DFT results

Ti2IrCuSn2 in I-42d by r2SCAN -> formation energy -0.54 eV/atom
Nb8AsSe in P21/m by r2SCAN -> formation energy -0.35 eV/atom